the RPA on formation and cohesion (on r²SCAN's orbitals) run on rock salt HfC finished: RPA cohesive energy = 7.77 eV/atom, ΔE_f^RPA = -1.04 eV/atom [measured: cohesive energy = 380 kcal/mol, formation enthalpy = -230.1 kJ/mol (298 K)]
the RPA on formation and cohesion (on r²SCAN's orbitals) run on BaS3 in P-421m finished: RPA cohesive energy = 3.81 eV/atom, ΔE_f^RPA = -1.307 eV/atom
the RPA on formation and cohesion (on r²SCAN's orbitals) run on monoclinic Ba3SrMg2Si4O14 in #8 finished: RPA cohesive energy = 5.86 eV/atom, ΔE_f^RPA = -3.28 eV/atom
the RPA on formation and cohesion (on r²SCAN's orbitals) run on cubic ZrTi2H4 in #227 finished: RPA cohesive energy = 3.93 eV/atom
the RPA on formation and cohesion (on r²SCAN's orbitals) run on trigonal AlSiSe3 in #162 finished: RPA cohesive energy = 3.73 eV/atom, ΔE_f^RPA = -0.77 eV/atom
the RPA on formation and cohesion (on r²SCAN's orbitals) run on pyrite-type PtBi2 in Pa-3 finished: RPA cohesive energy = 3.82 eV/atom, ΔE_f^RPA = -0.277 eV/atom
the RPA on formation and cohesion (on r²SCAN's orbitals) run on TiN finished: RPA cohesive energy = 6.45 eV/atom [measured: cohesive energy = 6.62 eV per atom (NaCl type)]
the RPA on formation and cohesion (on r²SCAN's orbitals) run on rhombohedral Li6CuGa2 in #166 finished: RPA cohesive energy = 2.11 eV/atom, ΔE_f^RPA = -0.19 eV/atom